Calculated properties

DFT-r2SCAN run on AlAu2GeLa (P4/nmm, No. 129) finished: ρλ product along the least favorable axis = 21.2 ×10⁻¹⁶ Ω m²
DFT-r2SCAN run on YMgAg2 (Fm-3m) finished: real part ε_1 of the complex permittivity for 633 nm light = -8.1, imaginary part of the dielectric constant at a wavelength of 633 nm = 5.3
DFT-r2SCAN run on CaLaSn6 (P4/mmm, No. 123) finished: density of states at the Fermi level = 0.44 per eV per atom
DFT-r2SCAN run on Co3La8Zn2 (P2/m, No. 10) finished: occupation n_3d per Zn atom = 9.9, occupied Zn 3d band centre relative to E_F = -7.28 eV
DFT-r2SCAN run on N2OTiZn2 (Cmc21, No. 36) finished: ΔH_f = -1.24 eV per atom
DFT-r2SCAN run on Sr7Al4Ge9 (Fmm2) finished: volume = 26.1 A^3/atom
DFT-r2SCAN run on AlC2GaMn4 (P-6m2, No. 187) finished: ε″ (interband, 0.5 eV) = 37, ε″ (interband, 0.75 eV) = 28, ε″ (interband, 1 eV) = 28, ε″ (interband, 1.25 eV) = 30, ε″ (interband, 1.5 eV) = 25, ε″ (interband, 2 eV) = 25
DFT-r2SCAN run on CuGa5Ti6 (Cmmm, No. 65) finished: bulk modulus = 125 GPa
DFT-r2SCAN run on AlNiPt2 (Cmmm, No. 65) finished: bulk modulus = 221 GPa
r2SCAN+rVV10 run on C6H4Cl2N2Ni (Pnma, No. 62) finished: principal component of the electric field gradient at the nickel site = -3.14 ×10²¹ V/m², EFG asymmetry parameter η at the Ni site = 0.07, abs(C_Q) for Ni = 12.3 MHz, Ni NQR frequency ν_NQR (highest line) = 6.16 MHz
DFT-r2SCAN run on AuHo (Cmcm, No. 63) finished: G = 17.4 GPa, elastic modulus (E) = 49.1 GPa, Poisson ratio (ν) = 0.41, density = 13 g/cm3, incompressibility K = 93.1 GPa, elastic anisotropy index Aᵁ = 19
DFT-r2SCAN run on NTiZr3 (Pm-3m, No. 221) finished: lightness in the CIE L*a*b* color space = 76, CIELAB a* (+ red, − green) = 0.00, CIELAB b* = 2, chroma C* = 2